DD-r2SCANH+SOC run on RbLiCl₂ (P4/nmm), +2.4% strain applied along the [001] axis finished: computed energy band gap = 8.24 eV
LC-ωPBE run on MgZnSe₂ (P4̄m2) finished: computed energy band gap = 7.51 eV
PBEsol run on Sc₄SiSe₃ (I4/mmm), +2% strain applied along the [100] axis finished: computed energy band gap = 0.00 eV
r2SCAN run on Sr4N2Se (Cmcm) finished: computed energy band gap = 0.74 eV
GW (G0W0@PBE) run on HfSnS₂Se₂ (P3̄m1) finished: computed energy band gap = 0.79 eV
HISS run on In₂GeTe (I4̄2d), under biaxial strain of +1.6% in the (001) plane finished: computed energy band gap = 0.69 eV
r2SCAN run on MgLuNi₂P₂ (P3̄m1) finished: computed energy band gap = 0.00 eV
r2SCAN+SOC run on Mg₂Y₂HgAu₃ (I4mm) finished: computed energy band gap = 0.00 eV
DSH run on Mg₃BN₃ (P6₃/m), under an applied pressure of 3 GPa finished: computed energy band gap = 3.76 eV
r2SCAN run on Zr₂V₃Cr (R3̄m) finished: computed energy band gap = 0.00 eV
WC run on Na2CaHfTe4 (P2/m), at 2 GPa (remark: doubtful: the gap is so narrow that the bands may be crossed or inverted) finished: computed energy band gap = 0.13 eV
r2SCAN+rVV10 run on Sn2HfSiO8 (Cmmm) finished: computed energy band gap = 3.03 eV
PBE0 run on PbSiO₄ (P2/c) finished: computed energy band gap = 2.91 eV
r2SCANh run on Mg₂SiO₄ (P3̄m1) finished: computed energy band gap = 6.51 eV; vs measured: Mg2SiO4 (forsterite, Pnma): band gap 8.7 eV (300 K, normal-incidence specular reflectance)
SG4 run on GeTe₂ (Pbcn) (remark: doubtful: it relaxed to a cell whose proportions differ from the given one's by over 8%) finished: computed energy band gap = 0.00 eV; vs measured: GeTe2 (amorphous): optical gap 0.85 eV (film, as-deposited, 100 nm thick, Tauc plot)
PBEsol run on Y₃CuSnS₇ (P6₃), under biaxial strain of +1% in the (0001) plane finished: computed energy band gap = 1.64 eV